Task: estimate the PET-MAD-S 1.6 (machine-learned potential) result for Au2SnSe3 in Imm2, No. 44.
Answer: softest optical mode frequency at q = 0 (negative if unstable) 25.06 1/cm

Q: What does PET-OMAD-S (machine-learned potential) give for hexagonal perovskite cesium magnesium trichloride?
A: The softest optical mode frequency at q = 0 (negative if unstable) is 30.31 1/cm.